compound	space group	functional	mean V-site bond distance (CN = 6) [Å]
V4S3O3	C2	GGA-PBEsol	2.203